strontium yttrium oxide (SrYO$_2$) (space group No. 10)
functional: r2SCAN
density: 4.71 g/cm³
energy above competing phases: 156 meV/atom
cohesive energy: 5.92 eV/atom
states at Fermi level: 0.07 per eV per atom

titanium ruthenium oxide (TiRuO$_4$) (space group No. 113)
functional: r2SCAN+U
density: 5.59 g/cm³

ordered Ba$_{0.5}$Sr$_{0.5}$HfN$_2$ (space group No. 11)
functional: r2SCAN
density: 7.67 g/cm³
energy above competing phases: 3 meV/atom
cohesive energy: 6.06 eV/atom

intermetallic Mn$_5$Pd$_3$ (space group No. 65)
functional: r2SCAN
density: 8.41 g/cm³
energy above competing phases: 35 meV/atom
cohesive energy: 3.93 eV/atom
states at Fermi level: 0.29 per eV per atom

titanium gold arsenide (Ti$_2$Au$_5$As$_2$) (space group No. 7)
functional: r2SCAN+rVV10
density: 13.04 g/cm³
energy above competing phases: 54 meV/atom
cohesive energy: 4.32 eV/atom
states at Fermi level: 0.39 per eV per atom

Ti4CN2 (space group Pnma), no spin
functional: r2SCAN+rVV10
density: 5.06 g/cm³
cohesive energy: 6.84 eV/atom
states at Fermi level: 0.37 per eV per atom

La$_4$CuP$_4$O (space group No. 166)
functional: r2SCAN+rVV10
density: 5.38 g/cm³
energy above competing phases: 105 meV/atom
cohesive energy: 5.61 eV/atom
states at Fermi level: 0.58 per eV per atom

lanthanum manganese fluoride (LaMnF$_6$) (space group No. 129)
functional: r2SCAN+U
density: 3.95 g/cm³
energy above competing phases: 161 meV/atom

cobalt vanadium silicide (Co$_2$VSi) (space group No. 225)
functional: r2SCAN
density: 7.34 g/cm³
energy above competing phases: -54 meV/atom
cohesive energy: 5.15 eV/atom
states at Fermi level: 0.66 per eV per atom

intermetallic Nb$_2$WMn (space group No. 225)
functional: revTPSS
density: 11.45 g/cm³
states at Fermi level: 0.71 per eV per atom

SbB$_2$CO$_6$ (space group No. 1)
functional: r2SCAN+rVV10
density: 3.28 g/cm³
energy above competing phases: 85 meV/atom
cohesive energy: 5.92 eV/atom
states at Fermi level: 0.04 per eV per atom

In2SiO3 (space group Cmc21)
functional: r2SCAN
density: 4.60 g/cm³
energy above competing phases: 27 meV/atom
cohesive energy: 5.01 eV/atom

Co3Cu5 (space group R-3m)
functional: PBEsol
density: 9.38 g/cm³
energy above competing phases: 38 meV/atom
states at Fermi level: 0.64 per eV per atom

MnIr8 (space group I4/mmm)
functional: r2SCAN
density: 20.87 g/cm³
energy above competing phases: 26 meV/atom
cohesive energy: 6.79 eV/atom
states at Fermi level: 0.71 per eV per atom

barium tungsten sulfide (BaWS$_4$) (space group No. 88)
functional: r2SCAN+rVV10
density: 4.42 g/cm³
energy above competing phases: 102 meV/atom
cohesive energy: 5.03 eV/atom

NiAs2S4 (space group Pbam)
functional: r2SCAN+rVV10
density: 3.66 g/cm³
energy above competing phases: 66 meV/atom
cohesive energy: 3.56 eV/atom

ruthenium vanadium oxide (Ru$_2$VO$_7$) (space group No. 14)
functional: r2SCAN+rVV10
density: 5.86 g/cm³
energy above competing phases: 15 meV/atom
cohesive energy: 5.44 eV/atom
states at Fermi level: 0.24 per eV per atom

La$_2$Zn$_2$BN$_3$ (space group No. 71)
functional: r2SCAN
density: 6.11 g/cm³
energy above competing phases: 131 meV/atom
cohesive energy: 4.99 eV/atom
states at Fermi level: 0.07 per eV per atom

chalcopyrite MgGeSb$_2$
functional: r2SCAN+rVV10
density: 4.55 g/cm³
energy above competing phases: 94 meV/atom
cohesive energy: 2.98 eV/atom

BiSbCl$_8$ (space group No. 62)
functional: r2SCAN
density: 3.16 g/cm³
energy above competing phases: 6 meV/atom
cohesive energy: 2.45 eV/atom

ZrNi3P (space group I4/mmm)
functional: r2SCAN+rVV10
density: 7.71 g/cm³
cohesive energy: 5.52 eV/atom
states at Fermi level: 0.271 per eV per atom

ScTeI$_7$ (space group No. 2)
functional: r2SCAN+rVV10
density: 4.90 g/cm³
energy above competing phases: 3 meV/atom
cohesive energy: 2.58 eV/atom

copper gold titanium selenide (CuAu$_2$TiSe$_4$) (space group No. 10)
functional: r2SCAN+rVV10
density: 7.25 g/cm³
energy above competing phases: 87 meV/atom
cohesive energy: 3.91 eV/atom

intermetallic ZrNbMn$_4$ (space group No. 160)
functional: r2SCAN
density: 7.10 g/cm³
energy above competing phases: 48 meV/atom
cohesive energy: 4.23 eV/atom
states at Fermi level: 0.68 per eV per atom

nickel manganese telluride (NiMnTe$_3$) (space group No. 166)
functional: r2SCAN+rVV10
density: 6.95 g/cm³
energy above competing phases: 28 meV/atom
cohesive energy: 3.52 eV/atom
states at Fermi level: 0.36 per eV per atom

MnPdGe2 (space group Pmn21)
functional: r2SCAN
density: 8.04 g/cm³
energy above competing phases: 50 meV/atom
cohesive energy: 4.02 eV/atom
states at Fermi level: 0.38 per eV per atom

intermetallic NbRuIn$_2$Sn$_3$ (space group No. 42)
functional: r2SCAN
density: 8.32 g/cm³
energy above competing phases: 75 meV/atom
cohesive energy: 4.00 eV/atom
states at Fermi level: 0.45 per eV per atom

Al$_{23}$Sn$_{12}$BAs$_{23}$N (space group No. 143), no spin
functional: r2SCAN+rVV10
density: 4.29 g/cm³
cohesive energy: 3.86 eV/atom
states at Fermi level: 0.039 per eV per atom

YNiRuIrPdZn (space group No. 156)
functional: r2SCAN
density: 10.74 g/cm³
energy above competing phases: 104 meV/atom
cohesive energy: 5.07 eV/atom
states at Fermi level: 0.72 per eV per atom

niobium nickel selenide (NbNi$_3$Se$_5$) (space group No. 156)
functional: r2SCAN+rVV10
density: 6.96 g/cm³
energy above competing phases: 79 meV/atom
cohesive energy: 4.40 eV/atom
states at Fermi level: 0.39 per eV per atom

intermetallic AuAl (space group No. 141)
functional: r2SCAN
density: 10.70 g/cm³
energy above competing phases: 30 meV/atom
cohesive energy: 3.89 eV/atom
states at Fermi level: 0.22 per eV per atom
expt.: AuAl (monoclinic B31, P21/m): density = 10.7 g/cm³

ordered Fe$_5$Ge$_{1.5}$Si$_{1.5}$ (space group No. 189)
functional: r2SCAN
density: 7.42 g/cm³
energy above competing phases: 109 meV/atom
cohesive energy: 4.58 eV/atom
states at Fermi level: 0.62 per eV per atom